{"compound": "reaction Ru(C2H5)Cp(CO)2* → Ru(cyclo[CCHCHCHCH])(C2H5)(CO)2* + H* on Ru(0001) precovered with 7.5 CO per nm²", "system": "1.59 nm² cell", "method": "optB88-vdW//rev-vdW-DF2", "remark": "the same calculation in rev-vdW-DF2 missed its lab check on clean surfaces' barriers", "energy barrier for the surface reaction from the adsorbed initial state [eV]": 0.67, "E_TS relative to the gas-phase reactant [eV]": -1.62, "difference in gas-referenced transition-state energy between the covered and clean surfaces (covered − clean) [eV]": 0.72}
{"compound": "surface reaction CCHCCCHCHCC_ads → CHCCCHCHCC_ads + C_ads over Rh(100)", "method": "r2SCAN+rVV10//rev-vdW-DF2", "remark": "the same calculation in rev-vdW-DF2 missed its lab check; close to its periodic image, so may depend on the cell's size", "energy barrier for the surface reaction from the adsorbed initial state [eV]": 0.88}
{"compound": "splitting of CH3C(CH3)NCH* into CH3C(CH3)N* and CH* on the NiAl(100) surface with aluminum as the outermost layer", "method": "r2SCAN+rVV10//rev-vdW-DF2", "remark": "the same calculation in rev-vdW-DF2 missed its lab check; a structure isn't fully relaxed", "energy barrier for the surface reaction from the adsorbed initial state [eV]": 0.79}
{"compound": "SiH(CH3)3* dissociation into SiH(CH3)2* and CH3* on F-precovered Mo(110) (10.7 F/nm²)", "system": "1.12 nm² cell", "method": "r2SCAN+rVV10//rev-vdW-DF2", "remark": "the same calculation in rev-vdW-DF2 missed its lab check on clean surfaces' barriers; the layer rearranges into a higher form than its reference, and a lower one may exist; the layer has a lower arrangement that the search missed; only an estimate, as no saddle converged", "energy barrier for the surface reaction from the adsorbed initial state [eV]": 1.13}
{"compound": "loss of H from Ir(acac)* to give Ir(CH3C(O)CHC(CH2)O)* and H* on Ir(100)", "system": "acac: acetylacetonate", "method": "RPBE//rev-vdW-DF2", "energy barrier for the surface reaction from the adsorbed initial state [eV]": 0.70}
{"compound": "cyclo[C(CH2CH3)(SiI3)CHCHCHCH]* → EtCp* + SiI3* on Co/Si-terminated CoSi2(110)", "method": "rev-vdW-DF2", "remark": "this method missed its lab check", "energy barrier for the surface reaction from the adsorbed initial state [eV]": 0.38, "E_TS relative to the gas-phase reactant [eV]": -0.84}
{"compound": "Pt(111): cyclo[CH2CH2CH2CH2CH2CH2CHCH]* → cyclo[CH2CH2CH2CHCH2CH2CHCH]* + H*", "method": "r2SCAN+rVV10//rev-vdW-DF2", "remark": "the same calculation in rev-vdW-DF2 missed its lab check", "energy barrier for the surface reaction from the adsorbed initial state [eV]": 0.86, "E_TS relative to the gas-phase reactant [eV]": -1.31}
{"compound": "dissociation of adsorbed PH2 into adsorbed PH and H on Cu(111)", "method": "r2SCAN+rVV10//rev-vdW-DF2", "remark": "the same calculation in rev-vdW-DF2 missed its lab check", "energy barrier for the surface reaction from the adsorbed initial state [eV]": 0.52}
{"compound": "surface reaction Si2H6_ad → SiH3SiH2_ad + H_ad on Si-terminated MoSi2(112) (tetragonal phase) in the presence of 8.1 coadsorbed Cl per nm²", "system": "1.24 nm² cell", "method": "rev-vdW-DF2", "remark": "this method missed its lab check on clean surfaces' barriers; the surface itself rearranges; the layer has a lower arrangement that the search missed; the saddle has no imaginary mode on a rigid slab; the layer rearranges into a higher form than its reference, and a lower one may exist; may include a further rebuilding of the surface", "energy barrier for the surface reaction from the adsorbed initial state [eV]": 0.75}
{"compound": "dissociation of SiN(C(CH3)(NCH3))(CH3)* into Me-amd* and Si* on the Co(0001) surface", "system": "Me-amd: N,N'-dimethylacetamidinate", "method": "optB88-vdW//rev-vdW-DF2", "remark": "the same calculation in rev-vdW-DF2 missed its lab check", "energy barrier for the surface reaction from the adsorbed initial state [eV]": 0.23}
{"compound": "the reaction dmap* → CH3N(CH3)CH2C(CH3)O* + H* on Al-terminated Ni2Al3(10-11)", "system": "dmap: 1-dimethylamino-2-propoxide", "method": "rev-vdW-DF2", "remark": "this method missed its lab check; the barrier may be too low, as DFT didn't follow the whole path", "energy barrier for the surface reaction from the adsorbed initial state [eV]": 1.57}
{"compound": "reaction Ru(EtCp)2* → Ru(cyclo[C(CHCH3)CHCHCHCH])(EtCp)* + H* on Al-terminated RuAl(100) precovered with 1.9 CH3CH(CH2)CH3 per nm²", "system": "1.61 nm² cell", "method": "rev-vdW-DF2", "remark": "this method missed its lab check on clean surfaces' barriers", "energy barrier for the surface reaction from the adsorbed initial state [eV]": 1.23, "difference in gas-referenced transition-state energy between the covered and clean surfaces (covered − clean) [eV]": -0.34}